First-principles data

| formula | symmetry | case | functional | remark | result |
|---|---|---|---|---|---|
| amorphous multicomponent oxide with In, Ga and Zn cations in a mole ratio of 1:3:6 | - | O atom (neighbours Zn at 1.86 Å (which has 4 O), Zn at 1.90 Å (5 O), Zn at 1.92 Å (4 O)), quenched, defect-free, sample ID 1 | r2SCAN meta-GGA | not checked against measurements; a learned potential made the glass | O 1s binding energy shift in the initial-state approximation, relative to the O mean in the pristine film -0.86 eV |
| gaseous SiH2(NHMe2) | - | name: (dimethylamine)dihydridosilicon | ωB97M-V without VV10//ωB97X-D3(BJ) | not checked against measurements | isotropic static electronic polarizability 11.3 Å^3 |
| coherently strained Mo on Fe(100) | - | - | DFT (PBEsol) | the same calculation in r2SCAN+rVV10 missed its lab check on wetting | ΔEf (ML 1) per atom vs. unstrained bulk metal, negative for wetting 0.27 eV; surface energy change Δγ at 1 ML, with the film metal referenced to its bulk 0.55 J/m^2; adsorption energy per atom of the first monolayer, free-atom reference (positive = exothermic) 6.85 eV; energy cost per atom of placing the first monolayer in the second layer, with the substrate's top layer above it 0.14 eV |
| nickel monosilicide (NiSi) | Pnma | chromium at the nickel position | RPBE + defect scattering theory | not checked against measurements; it's magnetic in only some functionals | average residual resistivity per at.% over crystal directions, dilute limit 26.1 μΩ cm per at.% |
| elementary step WO2Cl2* + SiI3* → WO2Cl* + SiClI3* on Si-terminated tetragonal WSi2(112) | - | - | optB88-vdW//rev-vdW-DF2 | this method puts whole depositions too far uphill; an adsorbate has partly split | surface reaction energy ΔE, each adsorbate in its own cell 0.46 eV |
| Cl on an outer site of N in free-standing monolayer MoSi2N4 | - | - | dielectric-dependent range-separated hybrid r²SCAN | an unsure charge correction; such values missed their lab check | (-/2-) CTL above the VBM 2.97 eV; (-/2-) CTL below the CBM -0.12 eV; vacuum-aligned ε(-1/-2) -3.06 eV |
| a-MoO3 surface (4.1 OH nm⁻²) representing the native oxide of molybdenum | - | reaction OH* + EtOH → OEt* + H2O (EtOH = ethanol), supercell area of 1.46 nm² | r²SCAN+rVV10 | this method missed its lab check on barriers; one patch of a glass that a learned potential made | ETS − EIS, with the adsorbed state as initial state (IS) 0.96 eV; transition-state energy relative to the separated reactants -0.20 eV |
| F in place of one Si atom 0.5 Å below the Si/Ti-terminated C54-TiSi2(131) surface | - | axes a < b < c | rev-vdW-DF2 | this method missed its lab check on pure metals; metastable, as the impurity lies over 1 eV lower away from the site | substitutional formation energy E_f (μ_F from gaseous HF minus 1/2 H2, μ_Si from bulk solid Si) 0.60 eV; segregation energy E_seg with respect to the same type of site at a depth of 4.6 Å (negative if this site is favoured) -1.29 eV |
| amorphous InGaZnO4 with a low mass density of 5.24 g cm⁻³ | - | O atom (neighbours Ga at 1.94 Å (which has 3 O), Zn at 1.95 Å (4 O), In at 2.04 Å (5 O); 2.61 Å from the defect) at an O vacancy holding one H (charge -1; as H on metal; the missing O was bonded to 2 Ga and 1 Zn; nearest metals Ga at 1.4 Å, Ga at 1.4 Å, Zn at 1.9 Å, Ga at 3.8 Å and In at 3.8 Å) | r2SCAN meta-GGA | not checked against measurements; a learned potential made the glass; metals trap two of the electrons, and in HSE06 such forms are almost never as stable as charge +1; without the cell's charged background, about 0.2 eV higher per unit of positive charge; with the core hole its sign may differ | O 1s binding energy shift in the initial-state approximation, relative to the O mean in the pristine film -0.27 eV; change in the atom's initial-state O 1s binding energy on introducing the defect -0.27 eV |
| CH2C* + O* → CHC* + OH* step on the (111) surface of Cu | - | - | r²SCAN+rVV10//rev-vdW-DF2 | not checked against measurements | surface reaction energy ΔE, each adsorbate in its own cell -0.42 eV |
| baddeleyite (zirconium(IV) oxide) | - | nitrogen in an interstitial position, charge +1, atom: O with 1 N at 1.46 Å and 3 Zr at 2.15 to 2.39 Å, 1.5 Å from the defect | HSE06 ΔSCF on r²SCAN geometries | such values missed their lab check | O 1s binding energy shift with respect to the corresponding site in the pristine bulk 2.42 eV; O 1s core-level binding energy shift relative to the average over O sites in the perfect crystal 2.17 eV |
| entrance-channel complex of the gas-phase MoO2Br2 + SiH(OSiH3)3 → MoH(O)2Br + SiBr(OSiH3)3 reaction | - | singlet; second reactant: a molecular model of a hydride; surface modeled: silica | ωB97X-D3(BJ) | - | relative entropy at 298 K and 1 bar (vs. separated reactants) -200.5 J/(mol K); bond length d_Mo–O of the additional bond between the two reacting species 2.43 Å; Mo-O Mayer bond order (extra bond between the reactants) 0.17; sum of Hirshfeld charges on the atoms of the first reactant 0.04 e |